Compound; Space group; Case; Functional; Bulk N(E_F) [states/(eV atom)]
Os2Al3; I4/mmm; -; RPBE on rescaled r²SCAN geometries; 0.349
Al3Zr; I4/mmm; D023 structure; RPBE on rescaled r²SCAN geometries; 0.261